DFT results

## Tb<sub>2</sub>Rh<sub>3</sub>Ge<sub>5</sub> [Ibam]
r2SCAN meta-GGA results
remark: 4f moments left out; the magnetic order is undecided
largest atomic moment: 0.08 μB
magnetisation: 0.01 T
size of the spin polarisation at Fermi level: 8 %
lead of parallel spins over the best other order: 0.0 meV per magnetic atom

## LaTi<sub>3</sub>SnSb<sub>3</sub> [P3m1]
r2SCAN meta-GGA results
remark: the magnetic order is undecided
largest atomic moment: 0.28 μB
magnetisation: 0.02 T
size of the spin polarisation at Fermi level: 12 %
lead of parallel spins over the best other order: 1 meV per magnetic atom

## TiOBr [Pmmn]
HSE06+D3 results
largest atomic moment: 0.68 μB
magnetisation: 0.00 T
lead of parallel spins over the best other order: -8 meV per magnetic atom

## Ba<sub>3</sub>Ga<sub>3</sub>SiH [Imm2]
r²SCAN+rVV10 results
largest atomic moment: 0.05 μB
magnetisation: 0.01 T
size of the spin polarisation at Fermi level: 8 %

## Pd<sub>9</sub>B [P-1]
r2SCAN meta-GGA results
remark: the magnetic order is undecided
largest atomic moment: 0.20 μB
magnetisation: 0.08 T
size of the spin polarisation at Fermi level: 31 %
lead of parallel spins over the best other order: 2 meV per magnetic atom

## NiNb<sub>2</sub>Se<sub>6</sub> [P-3m1]
r²SCAN+rVV10 results
remark: the magnetic order is undecided
largest atomic moment: 0.45 μB
magnetisation: 0.09 T
size of the spin polarisation at Fermi level: 70 %
lead of parallel spins over the best other order: 0.0 meV per magnetic atom

## TlGdO<sub>2</sub> [R-3m]
r2SCAN meta-GGA results
largest atomic moment: 6.86 μB
magnetisation: 0.00 T
lead of parallel spins over the best other order: -5 meV per magnetic atom

## K4FeCrO8 [Cm]
r²SCAN+U results
remark: the magnetic order is undecided
largest atomic moment: 1.43 μB
magnetisation: 0.00 T
lead of parallel spins over the best other order: 0.0 meV per magnetic atom

## Eu2PI [R-3m]
r²SCAN+rVV10 results
remark: the magnetic order is undecided
largest atomic moment: 6.80 μB
magnetisation: 1.32 T
size of the spin polarisation at Fermi level: 99 %
lead of parallel spins over the best other order: 3 meV per magnetic atom

## FeCo<sub>2</sub>Ni<sub>3</sub>P<sub>3</sub> [Amm2]
r2SCAN meta-GGA results
largest atomic moment: 1.53 μB
magnetisation: 0.16 T
size of the spin polarisation at Fermi level: 57 %
lead of parallel spins over the best other order: 20 meV per magnetic atom

## ReAl2 [I4/mmm]
r2SCAN meta-GGA results
largest atomic moment: 0.50 μB
magnetisation: 0.23 T
size of the spin polarisation at Fermi level: 54 %
lead of parallel spins over the best other order: 30 meV per magnetic atom

## Bi3CoWO9 [P21]
r²SCAN+U results
largest atomic moment: 2.87 μB
magnetisation: 0.00 T
lead of parallel spins over the best other order: -4 meV per magnetic atom

## Ca3Ni8Ag [R3m]
r2SCAN meta-GGA results
largest atomic moment: 0.41 μB
magnetisation: 0.17 T
size of the spin polarisation at Fermi level: 40 %
lead of parallel spins over the best other order: 9 meV per magnetic atom

## gamma-CrO(OH) [Cmc2<sub>1</sub>]
r²SCAN+U+rVV10 results
largest atomic moment: 2.46 μB
magnetisation: 0.00 T
lead of parallel spins over the best other order: -1 meV per magnetic atom

## cubic Laves phase PuNi<sub>2</sub> [Fd-3m]
r2SCAN meta-GGA results
largest atomic moment: 4.66 μB
magnetisation: 0.00 T
size of the spin polarisation at Fermi level: 0.0 %
lead of parallel spins over the best other order: -143 meV per magnetic atom

## Rh4Ga3Ge [Im-3m]
r2SCAN meta-GGA results
remark: the magnetic order is undecided
largest atomic moment: 0.07 μB
magnetisation: 0.03 T
size of the spin polarisation at Fermi level: 31 %
lead of parallel spins over the best other order: 0.0 meV per magnetic atom